Simulation summary

We ran PBEsol+DMFT on CoNi₂ (space group No. 164) and found that its calculated electronic band gap is 0.0 eV. We ran r²SCAN on WMo₃VC₅ (space group No. 38) (ε_[001] = +2%, uniaxial) and found that its calculated electronic band gap is 0.0 eV. When BaPdGa₆ (space group No. 123) (+2% biaxial strain in (001), no Poisson relaxation) is calculated with r²SCAN, the calculated electronic band gap is 0.0 eV. When L12 VRh₃ (+1.6% equibiaxial strain in (001)) is calculated with PBEsol+SOC, the calculated electronic band gap is 0.0 eV. We ran WC on WMoIrCu (space group No. 25) and found that its calculated electronic band gap is 0.0 eV. When Hf₃PtSe₈ (space group No. 1) (ordered Cm structure) is calculated with HSE06+D3(BJ) (remark: doubtful: a label or description may not fit the structure that was computed), the calculated electronic band gap is 0.8 eV. When VMo₄S₄Se₆ (space group No. 156) is calculated with HSE06, the calculated electronic band gap is 0.0 eV. We ran HSE06 on Ag₂BiSbO₄ (space group No. 5) (cell parameters taken from K₂BiSbO₄) and found that its calculated electronic band gap is 2.2 eV. When Ca₂La₂Pd₂CuAg (space group No. 8) (at 0.5 GPa) is calculated with HSE12s+SOC, the calculated electronic band gap is 0.0 eV. When FePt₃ (space group No. 166) (cell parameters taken from MoPt₃) is calculated with PBEsol+DMFT, the calculated electronic band gap is 0.0 eV. When Bi3As5Te6 (space group Pm) (-2% biaxial strain in the (001) plane) is calculated with HSE12, the calculated electronic band gap is 0.0 eV. We ran HSE12 on CaHOBr (space group No. 186) and found that its calculated electronic band gap is 6.2 eV. When Ti2W7 (space group P-3m1) is calculated with SCAN, the calculated electronic band gap is 0.0 eV. When InAl3BN5 (space group R3m) is calculated with HSE06, the calculated electronic band gap is 2.3 eV. We ran GW (G0W0 from r²SCAN) on Rb2PbHfSe4 (space group P-1) (P-1 order) and found that its calculated electronic band gap is 2.6 eV. We ran HSE06+D3 on Ga4Al4Se7S (space group P3m1) (+4.5% biaxial strain in the (0001) plane, other dimensions held) and found that its calculated electronic band gap is 1.1 eV.